Simulation summary

## AgCu6VMo5O24 [P1]
r2SCAN+U with independent particles and r2SCAN+U's gap results
ion-clamped dielectric constant within the independent-particle approximation (IPA): 5.83
absorption coefficient at 589 nm: 6.16 per μm
theoretical maximum solar cell efficiency for a film 30 nm thick: 3.4 %

## CsMnH₃ [R-3m]
r2SCAN with independent particles and HSE06's gap results
ion-clamped dielectric constant within the independent-particle approximation (IPA): 4.12
theoretical maximum solar cell efficiency for a film 30 nm thick: 3.9 %
absorption coefficient at 589 nm: 0.02 per μm

## pseudobrookite Fe₂TiO₅
r2SCAN+U with independent particles and r2SCAN+U's gap results
ion-clamped dielectric constant within the independent-particle approximation (IPA): 5.54
absorption coefficient at 589 nm: 0.00 per μm
theoretical maximum solar cell efficiency for a film 30 nm thick: 3.8 %

## CuB4O7 [Cmcm]
r2SCAN+U with independent particles and r2SCAN+U's gap results
ion-clamped dielectric constant within the independent-particle approximation (IPA): 3.39
absorption coefficient at 589 nm: 0.00 per μm
theoretical maximum solar cell efficiency for a film 50 nm thick: 2.4 %